With DFT-LDA, we obtain for the (112̄0) WTiC₂ surface (space group #166) (t_film = 4.5 Å) a surface formation energy of 3.71 J/m2.
With DFT (PBEsol), we obtain for cadmium tin arsenide (CdSnAs₂) (space group #166) a density of electronic states g(E) within roughly 0.2 eV on either side of the Fermi level of 0.540 states/eV per atom and a mean Fermi speed of 7.977 10⁵ m/s.
With DFT-LDA, we obtain for MnRuO₄ (space group #65) (remark: doubtful: it includes the strain energy of another functional's geometry) a ΔE_f of -1.68 eV/atom.
Calculations on the (0001) LiHg₃ surface (space group #194) (t_film = 4.8 Å) with DFT (PBEsol) yield a WF of 3.80 eV.
Calculations on the (010) Mo₂WTa₂ surface (space group #69) (t_film = 9.1 Å) with DFT (PBEsol) yield an average nearest-neighbour interatomic distance of 2.702 Å, a film thickness t from the outermost nuclear positions of 6.909 Å and a smallest interatomic separation of 2.674 Å.
With DFT (PBE), we obtain for the (112̄0) Al₃As₂Sb surface (space group #156) (t_film = 8.3 Å) a valence band maximum below the vacuum level of 5.10 eV.
With rev-vdW-DF2, we obtain for Bi substituting for Te (site 2 of 5) in Ge2InSbTe5 (space group P3m1) (20% Bi) a density of electronic states g(E) within roughly 0.4 eV on either side of the Fermi level of 0.401 states/eV per atom.
With DFT (PBEsol), we obtain for the (100) wurtzite-derived magnesium germanium nitride surface (t_film = 8.2 Å) a valence band maximum below the vacuum level of 4.91 eV.
With HSE06@PBE, we obtain for the (112̄0) LuCsS₂ surface (space group #166) (t_film = 4.0 Å) an electron affinity of 1.77 eV.
Calculations on ordered CdSe₀.₂₅Te₀.₇₅ (space group #6) with DFT (PBEsol) yield a lattice parameter a of 7.391 Å, a cell parameter along the b axis of 4.513 Å, a cell length c of 7.814 Å, a ρ_calc of 5.806 g cm⁻³, an average nearest-neighbour interatomic distance of 2.723 Å and an avg. distance from Se to its 4 NNs of 2.667 Å.
With PBE+D3(BJ), we obtain for GaCuI₄ (space group #12) a lattice parameter a of 13.53 Å, a cell parameter along the b axis of 3.986 Å, a cell length c of 6.927 Å and a ∠(a, c) of the conventional cell of 99.65 deg.
Calculations on TiHf₂S₆ (space group #2) with PBE+D3(BJ) yield a calculated widest gap in the density of states around E_F of 0.304 eV and a calculated energy of the lowest unoccupied state relative to the highest occupied state of 0.304 eV.
When Pd3Ta (I4/mmm) is measured, a = 3.89 Å (TiAl3 type (DO22)). With DFT (PBE), we obtain for D022 Pd₃Ta (space group #139) a lattice parameter a of 3.925 Å, a cell length c of 8.067 Å, a ρ_calc of 13.37 g cm⁻³, an average nearest-neighbour interatomic distance of 2.776 Å and a smallest interatomic separation of 2.776 Å.
With DFT (PBEsol), we obtain for Ti₂SnZrPb₂Sr₂O₁₂ (space group #107) a calculated electronic band gap of 1.78 eV.
Calculations on the (110) cubic gallium nitride surface (t_film = 9.7 Å) with WC (remark: doubtful: it includes the strain energy of another functional's geometry) yield a surface formation energy of 2.01 J/m2.
With DFT (PBE), we obtain for an aluminum atom occupying a nickel lattice site in gamma-nickel orthosilicate (substitution level 1/8) a lattice parameter a of 8.127 Å, an avg. dopant–NN distance (6 neighbors) of 1.958 Å and a change in cell volume per atom of -0.437 %.